Calculated properties

Tl<sub>2</sub>PbNb<sub>2</sub>O<sub>7</sub> (C2/m)
functional: r²SCAN+rVV10
electrons per atom (filled shells, Tl 6s): 1.8
band centre from the valence band top (filled shells, Tl 6s): -3.35 eV
electrons per atom (filled shells, Tl 6p): 0.6
band centre from the valence band top (filled shells, Tl 6p): -3.59 eV
electrons per atom (filled shells, Pb 6s): 1.9
band centre from the valence band top (filled shells, Pb 6s): -5.80 eV

Co<sub>2</sub>TaAl (P4/mmm)
functional: r2SCAN
electrons per atom (filled shells, Co 3d): 7.8
band centre from the Fermi level (filled shells, Co 3d): -2.39 eV
electrons per atom (filled shells, Ta 5d): 4.1
band centre from the Fermi level (filled shells, Ta 5d): -3.07 eV
electrons per atom (filled shells, Al 3p): 2.5
band centre from the Fermi level (filled shells, Al 3p): -3.91 eV

Hf<sub>2</sub>Rh<sub>5</sub>GaB<sub>2</sub> (P4/mbm)
functional: r2SCAN
electrons per atom (filled shells, Hf 5d): 2.8
band centre from the Fermi level (filled shells, Hf 5d): -3.81 eV
electrons per atom (filled shells, Rh 4d): 8.2
band centre from the Fermi level (filled shells, Rh 4d): -3.77 eV
electrons per atom (filled shells, Ga 4s): 1.1
band centre from the Fermi level (filled shells, Ga 4s): -7.88 eV

V<sub>4</sub>CuAuC<sub>2</sub> (P-6m2)
functional: r2SCAN
electrons per atom (filled shells, V 3d): 3.9
band centre from the Fermi level (filled shells, V 3d): -2.52 eV
electrons per atom (filled shells, Cu 3d): 9.7
band centre from the Fermi level (filled shells, Cu 3d): -3.03 eV
electrons per atom (filled shells, Au 5d): 9.6
band centre from the Fermi level (filled shells, Au 5d): -5.04 eV

Zr<sub>2</sub>CoNi<sub>9</sub> (P4/mmm)
functional: r2SCAN
electrons per atom (filled shells, Zr 4d): 3.3
band centre from the Fermi level (filled shells, Zr 4d): -3.27 eV
electrons per atom (filled shells, Co 3d): 7.6
band centre from the Fermi level (filled shells, Co 3d): -3.20 eV
electrons per atom (filled shells, Ni 3d): 8.8
band centre from the Fermi level (filled shells, Ni 3d): -2.18 eV

AuAsTe<sub>2</sub> (P2)
functional: r²SCAN+rVV10
electrons per atom (filled shells, Te 5s): 1.8
band centre from the valence band top (filled shells, Te 5s): -11.46 eV
electrons per atom (filled shells, Te 5p): 4.2
band centre from the valence band top (filled shells, Te 5p): -3.03 eV

Cs<sub>3</sub>K<sub>2</sub>UO<sub>6</sub> (C2/m)
functional: r2SCAN
electrons per atom (filled shells, Cs 5p): 5.9
band centre from the Fermi level (filled shells, Cs 5p): -7.91 eV
electrons per atom (filled shells, K 3p): 6.0
band centre from the Fermi level (filled shells, K 3p): -12.29 eV
electrons per atom (filled shells, U 6d): 1.8
band centre from the Fermi level (filled shells, U 6d): -2.53 eV

Tl2AgCrS4 (C2/c)
functional: r²SCAN+rVV10
electrons per atom (filled shells, Tl 6s): 1.9
band centre from the Fermi level (filled shells, Tl 6s): -4.54 eV
electrons per atom (filled shells, Tl 6p): 1.0
electrons per atom (filled shells, Ag 4d): 9.7
band centre from the Fermi level (filled shells, Ag 4d): -4.08 eV
electrons per atom (filled shells, Cr 3d): 4.9